Computed values

Rb3Li2GaMo4O16 [I-42d]; r2SCAN+U; incompressibility 27 GPa
Sc2MgCu2 (210) [P4/mbm, no. 127]; r²SCAN; surface energy 1.43 J/m²
Bi30MoSbSe40S8 [P1, no. 1]; r2SCAN+rVV10 (remark: the magnetic order is undecided); maximum on-site magnetic moment 2.01 Bohr magnetons; saturation magnetic polarisation Js 0.01 T; abs(P(EF)) 50 %
Sr3HfGe2O9 [P-3m1], (10-10) surface; r²SCAN; ionization potential (IP) 6.69 eV